InNbO4 (P2/c), +1.5% uniaxial strain along [010]
functional: evGW@r2SCAN
onset of strong absorption (10 per μm): 5.795 eV
reflectance at 589 nm: 12.52 %
refractive index at 589 nm: 2.095
extinction coefficient at 589 nm: 0.000
refractive index at 193 nm: 3.216
extinction coefficient at 193 nm: 0.806

AgGaSO (P1), P1 order with 55% unlike pairs
functional: evGW@r2SCAN
remark: doubtful: a label or description may not fit the structure that was computed
onset of strong absorption (10 per μm): 3.942 eV
reflectance at 589 nm: 16.00 %
refractive index at 589 nm: 2.333
extinction coefficient at 589 nm: 0.000
refractive index at 193 nm: 2.482
extinction coefficient at 193 nm: 1.049

BeCu<sub>2</sub>GeS<sub>4</sub> (I-4), -0.5% biaxial strain in the (001) plane
functional: PBEsol
onset of strong absorption (10 per μm): 1.664 eV
reflectance at 589 nm: 29.58 %
refractive index at 589 nm: 2.874
extinction coefficient at 589 nm: 1.147
refractive index at 193 nm: 2.473
extinction coefficient at 193 nm: 1.716

Na2CdBr4 (Cmmm), -0.75% uniaxial strain along [001]
functional: mTASK
onset of strong absorption (10 per μm): 5.886 eV
reflectance at 589 nm: 5.436 %
refractive index at 589 nm: 1.608
extinction coefficient at 589 nm: 0.000
refractive index at 193 nm: 2.001
extinction coefficient at 193 nm: 0.317

BaSiO3 (P212121), -1.2% biaxial strain in the (001) plane
functional: HSE06
onset of strong absorption (10 per μm): 7.591 eV
reflectance at 589 nm: 6.338 %
refractive index at 589 nm: 1.673
extinction coefficient at 589 nm: 0.000
refractive index at 193 nm: 1.886
extinction coefficient at 193 nm: 0.000
measured: unstrained BaSiO3 (P212121): refractive index = 1.67

Ba<sub>3</sub>Lu<sub>2</sub>S<sub>6</sub> (I4/mmm)
functional: r²SCAN
onset of strong absorption (10 per μm): 3.383 eV
reflectance at 589 nm: 17.71 %
refractive index at 589 nm: 2.453
extinction coefficient at 589 nm: 0.002
refractive index at 193 nm: 1.967
extinction coefficient at 193 nm: 1.417

tetragonal YNbO4 (I41/a), -1% biaxial strain in the (001) plane
functional: PBEsol
onset of strong absorption (10 per μm): 4.305 eV
reflectance at 589 nm: 16.94 %
refractive index at 589 nm: 2.399
extinction coefficient at 589 nm: 0.000
refractive index at 193 nm: 2.635
extinction coefficient at 193 nm: 0.983

ordered In<sub>0.2</sub>Al<sub>0.8</sub>As<sub>0.8</sub>Sb<sub>0.2</sub> (I-4m2), at 4 GPa
functional: PBEsol
onset of strong absorption (10 per μm): 2.315 eV
reflectance at 589 nm: 36.47 %
refractive index at 589 nm: 4.031
extinction coefficient at 589 nm: 0.263
refractive index at 193 nm: 1.012
extinction coefficient at 193 nm: 2.535

BiO<sub>6</sub>Sc<sub>3</sub> (R-3)
functional: r²SCAN
onset of strong absorption (10 per μm): 4.235 eV
reflectance at 589 nm: 15.35 %
refractive index at 589 nm: 2.288
extinction coefficient at 589 nm: 0.000
refractive index at 193 nm: 2.236
extinction coefficient at 193 nm: 1.633

Cl<sub>4</sub>Cs<sub>2</sub>F<sub>2</sub>Ti (C2/m)
functional: HSE06
onset of strong absorption (10 per μm): 3.954 eV
reflectance at 589 nm: 7.347 %
refractive index at 589 nm: 1.744
extinction coefficient at 589 nm: 0.000
refractive index at 193 nm: 1.778
extinction coefficient at 193 nm: 0.178

AgIn<sub>2</sub>NaTe<sub>4</sub> (I-42m)
functional: HSE06
onset of strong absorption (10 per μm): 2.144 eV
reflectance at 589 nm: 25.68 %
refractive index at 589 nm: 2.981
extinction coefficient at 589 nm: 0.443
refractive index at 193 nm: 1.983
extinction coefficient at 193 nm: 2.178

PbMg2Cl6 (P-31m), +2.25% shear strain between [1-100] and [11-20]
functional: HSE06
onset of strong absorption (10 per μm): 5.343 eV
reflectance at 589 nm: 8.817 %
refractive index at 589 nm: 1.845
extinction coefficient at 589 nm: 0.000
refractive index at 193 nm: 2.344
extinction coefficient at 193 nm: 0.644

ordered Cd<sub>0.625</sub>Mg<sub>0.375</sub>S<sub>0.875</sub>Te<sub>0.125</sub> (Cm)
functional: GW (G0W0 from r2SCAN)
onset of strong absorption (10 per μm): 4.152 eV
reflectance at 589 nm: 14.89 %
refractive index at 589 nm: 2.257
extinction coefficient at 589 nm: 0.000
refractive index at 193 nm: 2.463
extinction coefficient at 193 nm: 1.319

ordered Ir<sub>2</sub>Te<sub>1.25</sub>S<sub>1.75</sub> (P1), +1.2% biaxial strain in the (001) plane
functional: HSE06
onset of strong absorption (10 per μm): 1.306 eV
reflectance at 589 nm: 48.01 %
refractive index at 589 nm: 4.891
extinction coefficient at 589 nm: 1.710
refractive index at 193 nm: 1.998
extinction coefficient at 193 nm: 2.201

Bi<sub>2</sub>N<sub>2</sub>OSTh<sub>4</sub> (C222)
functional: sX-LDA
onset of strong absorption (10 per μm): 1.136 eV
reflectance at 589 nm: 40.41 %
refractive index at 589 nm: 4.055
extinction coefficient at 589 nm: 1.290
refractive index at 193 nm: 1.521
extinction coefficient at 193 nm: 1.661

BSe (P-3m1)
functional: rev-vdW-DF2
onset of strong absorption (10 per μm): 3.194 eV
reflectance at 589 nm: 25.76 %
refractive index at 589 nm: 3.061
extinction coefficient at 589 nm: 0.000
refractive index at 193 nm: 2.090
extinction coefficient at 193 nm: 2.702

AsGeS<sub>3</sub> (C2/m)
functional: B3PW91
onset of strong absorption (10 per μm): 3.097 eV
reflectance at 589 nm: 26.99 %
refractive index at 589 nm: 3.163
refractive index at 193 nm: 1.832
extinction coefficient at 193 nm: 2.098
measured: AsGeS3 (amorphous): refractive index = 2.28 (at 632.8 nm, after light exposure, film under 100 nm thick, ellipsometry)

AgYS2 (R3m)
functional: PBEsol
onset of strong absorption (10 per μm): 2.375 eV
reflectance at 589 nm: 30.63 %
refractive index at 589 nm: 3.478
extinction coefficient at 589 nm: 0.009
refractive index at 193 nm: 1.878
extinction coefficient at 193 nm: 1.995

calcite-type BGaO<sub>3</sub> (R-3c), on the lattice of IrBO3
functional: MGGAC
onset of strong absorption (10 per μm): 6.566 eV
reflectance at 589 nm: 8.380 %
refractive index at 589 nm: 1.815
extinction coefficient at 589 nm: 0.000
refractive index at 193 nm: 2.207
extinction coefficient at 193 nm: 0.116

GeH4 (P212121)
functional: mTASK
onset of strong absorption (10 per μm): 10.47 eV
reflectance at 589 nm: 2.791 %
refractive index at 589 nm: 1.401
extinction coefficient at 589 nm: 0.000
refractive index at 193 nm: 1.499
extinction coefficient at 193 nm: 0.000

GaBr2 (C2/m), at 6 GPa
functional: HSE06
onset of strong absorption (10 per μm): 4.056 eV
reflectance at 589 nm: 14.78 %
refractive index at 589 nm: 2.249
extinction coefficient at 589 nm: 0.000
refractive index at 193 nm: 2.255
extinction coefficient at 193 nm: 1.080

Se<sub>2</sub>Si (Ibam), at 2 GPa
functional: rev-vdW-DF2
remark: doubtful: it relaxed to a cell whose proportions differ from the given one's by over 8%
onset of strong absorption (10 per μm): 2.681 eV
reflectance at 589 nm: 27.10 %
refractive index at 589 nm: 3.170
extinction coefficient at 589 nm: 0.058
refractive index at 193 nm: 1.948
extinction coefficient at 193 nm: 2.334

YSeH (P-6m2)
functional: HSEsol
onset of strong absorption (10 per μm): 3.590 eV
reflectance at 589 nm: 24.47 %
refractive index at 589 nm: 2.958
extinction coefficient at 589 nm: 0.000
refractive index at 193 nm: 2.153
extinction coefficient at 193 nm: 2.477

TiSeS4 (P2/m), -3.6% biaxial strain in the (100) plane
functional: r2SCAN0
onset of strong absorption (10 per μm): 2.303 eV
reflectance at 589 nm: 42.02 %
refractive index at 589 nm: 4.685
extinction coefficient at 589 nm: 0.066
refractive index at 193 nm: 2.073
extinction coefficient at 193 nm: 3.002